Calculated properties

[HSE06] ordered Mg₀.₂₅Cd₀.₇₅Te (I4̄2m), V_Mg center (remark: further charges may be stable): E(2+/0) - E_VBM = 0.34 eV, E_CBM - E(2+/0) = 1.67 eV, E(0/2-) - E_VBM = 0.78 eV, E_CBM - E(0/2-) = 1.24 eV
[HSE06] KCuZrSe3 (Cmcm), N on Se's site, site 8f at 0 0.38 0.55: acceptor ionization energy (0/-) = 0.00 eV, E_CBM - E(0/-) = 1.01 eV
[r²SCAN with HSE06 band edges] Hf₂N₂S (Immm), V_Hf center: E(2+/4-) - E_VBM = 1.07 eV, E_CBM - E(2+/4-) = 2.13 eV
[r²SCAN] cuprite Cu₂O, V_O–Hᵢ pair (remark: the atom fills the vacancy): E(+/-) - E_VBM = 0.48 eV
[r²SCAN+rVV10 with HSE06 band edges] CdAlSbTe (R3m), N on Te's site: acceptor ionization energy (0/-) = 0.05 eV, E_CBM - E(0/-) = 1.73 eV
[HSE06] magnesium mercury cadmium sulfide MgHgCd₂S₄ (I4̄2m), Hᵢ center: E(+/0) - E_VBM = 2.19 eV, donor ionization energy (+/0) = 0.03 eV
[r²SCAN with HSE06 band edges] rubidium bismuth chromium oxide RbBiCr₄O₁₄ (P2₁/c), V_O center, 4e (0.13, 0.22, 0.87) (remark: further charges may be stable): E(2+/+) - E_VBM = 1.72 eV, E_CBM - E(2+/+) = 1.71 eV
[DD-RSH-CAM] ordered Hg₀.₅Zn₀.₅Se (I4̄2d), V_Se center: E(2+/0) - E_VBM = 0.89 eV, E_CBM - E(2+/0) = 0.47 eV
[r²SCAN with HSE06 band edges] FrSc(SeO₄)₂ (P3̄), Cl_O center, 2d site at (1/3, 2/3, 0.13): acceptor ionization energy (0/-) = 3.08 eV, E_CBM - E(0/-) = 3.14 eV
[r²SCAN] monoclinic HfO2 (P21/c), La on Hf's site next to Ta on Hf's site: E(+/0) - E_VBM = 0.00 eV, acceptor ionization energy (0/-) = 4.03 eV, E(-/2-) - E_VBM = 4.52 eV
[r²SCAN with HSE06 band edges] gamma-Si3N4 (Fd-3m), interstitial H: E(+/-) - E_VBM = 2.99 eV, E_CBM - E(+/-) = 1.76 eV
[HSE06] lithium holmium antimonide Li₃HoSb₂ (P3̄m1), Te_Sb center (remark: 4f levels left out): E(+/0) - E_VBM = 0.14 eV, donor ionization energy (+/0) = 0.00 eV
[r²SCAN+rVV10 with HSE06 band edges] CsSbH₂Cl₈ (P1̄), Sbᵢ center (remark: further charges may be stable): acceptor ionization energy (0/-) = 2.60 eV, E_CBM - E(0/-) = 0.79 eV
[r²SCAN with HSE06 band edges] zinc tungsten nitride Zn₃WN₄ (Pmn2₁), N_W center: E(3+/2+) - E_VBM = 1.19 eV, E_CBM - E(3+/2+) = 2.65 eV, E(2+/-) - E_VBM = 1.61 eV, E_CBM - E(2+/-) = 2.23 eV
[HSE06] cadmium zinc selenide Cd₂ZnSe₃ (Imm2), Li_Cd center (remark: further charges may be stable): E(+/0) - E_VBM = 0.03 eV, donor ionization energy (+/0) = 1.68 eV, acceptor ionization energy (0/-) = 0.06 eV, E_CBM - E(0/-) = 1.65 eV
[HSE06] Bi12GeO20 (I23), Al on Ge's site (remark: further charges may be stable): E(+/-) - E_VBM = 0.55 eV, E_CBM - E(+/-) = 3.07 eV
[HSE06] CdPdF6 (R-3), F vacancy: E(+/0) - E_VBM = 1.25 eV, donor ionization energy (+/0) = 2.83 eV, acceptor ionization energy (0/-) = 3.87 eV, E_CBM - E(0/-) = 0.21 eV
[r²SCAN+rVV10 with HSE06 band edges] AsO2 (Pnma), F on O's site, site 4c at 0.41 0.25 0.44 (remark: further charges may be stable): E(+/-) - E_VBM = 2.72 eV, E_CBM - E(+/-) = 2.81 eV
[HSE06] yttrium scandium oxide YScO₃ (Ibca), V_O center, Wyck. 16f, x/a = 0.12, y/b = 0.11, z/c = 0.16 (remark: further charges may be stable): E(-/2-) - E_VBM = 5.58 eV, E_CBM - E(-/2-) = 0.06 eV
[r²SCAN with HSE06 band edges] aluminum sulfide Al₂S₃ (I4₁/amd), Alᵢ center (remark: further charges may be stable): E(3+/+) - E_VBM = 2.04 eV, E_CBM - E(3+/+) = 0.54 eV
[r²SCAN with HSE06 band edges] lithium tantalum oxide LiTa₃O₈ (C2/c), Li_Ta center, Wyck. 8f, x/a = 0.24, y/b = 0.09, z/c = 0.75: E(+/-) - E_VBM = 1.62 eV, E_CBM - E(+/-) = 3.32 eV
[HSE06] 4H-SiC (P63mc), O on C's site next to O on C's site: E(2+/0) - E_VBM = 2.36 eV, E_CBM - E(2+/0) = 0.78 eV, acceptor ionization energy (0/-) = 3.07 eV, E_CBM - E(0/-) = 0.07 eV
[DD-RSH-CAM] Ba₂InO₃F (P4/nmm), V_F center (remark: further charges may be stable): E(+/0) - E_VBM = 3.64 eV, donor ionization energy (+/0) = 1.46 eV, acceptor ionization energy (0/-) = 4.30 eV, E_CBM - E(0/-) = 0.81 eV
[r²SCAN with HSE06 band edges] LiGeSe₂ (P1̄), Sb_Se center, atomic position 2i: 0.29, 0.78, 0.4 (remark: further charges may be stable): acceptor ionization energy (0/-) = 1.12 eV, E_CBM - E(0/-) = 0.94 eV
[DD-RSH-CAM] BaGa2Ge2O8 (P21/c), N on O's site, site 4e at 0.01 0.08 0.3: E(3+/2+) - E_VBM = 2.74 eV, E_CBM - E(3+/2+) = 5.07 eV, acceptor ionization energy (0/-) = 5.26 eV, E_CBM - E(0/-) = 2.55 eV
[r²SCAN+rVV10 with HSE06 band edges] strontium gold tin selenide SrAu₂SnSe₄ (I222), Al_Sn center: acceptor ionization energy (0/-) = 0.04 eV, E_CBM - E(0/-) = 1.27 eV
[r²SCAN+rVV10 with HSE06 band edges] calcium gallium selenide CaGa₂Se₄ (I422), N_Se center: acceptor ionization energy (0/-) = 0.66 eV, E_CBM - E(0/-) = 1.97 eV
[HSE06] barium yttrium copper telluride BaYCuTe₃ (Cmcm), Y_Ba center: E(+/0) - E_VBM = 1.13 eV, donor ionization energy (+/0) = 0.03 eV
[r²SCAN with HSE06 band edges] pseudobrookite-type Al₂TiO₅, Hᵢ center: E(+/0) - E_VBM = 3.85 eV, donor ionization energy (+/0) = 0.90 eV, acceptor ionization energy (0/-) = 4.11 eV, E_CBM - E(0/-) = 0.64 eV
[HSE06] lutetium titanium oxide Lu₂Ti₄O₁₁ (C2/c), V_Ti center, Wyck. 8f, x/a = 0.03, y/b = 0.48, z/c = 0.4: E(2+/0) - E_VBM = 1.36 eV, E_CBM - E(2+/0) = 3.44 eV, acceptor ionization energy (0/-) = 1.77 eV, E_CBM - E(0/-) = 3.04 eV, E(-/2-) - E_VBM = 2.18 eV, E_CBM - E(-/2-) = 2.62 eV
[DD-RSH-CAM] magnesium cadmium sulfide Mg₅CdS₆ (C2/m), Li_Cd center: E(+/-) - E_VBM = 0.57 eV, E_CBM - E(+/-) = 3.12 eV
[r²SCAN with HSE06 band edges] ordered MgSe₀.₅S₀.₅ (R3̄m), V_S center: E(2+/+) - E_VBM = 1.76 eV, E_CBM - E(2+/+) = 1.14 eV, E(+/0) - E_VBM = 2.08 eV, donor ionization energy (+/0) = 0.81 eV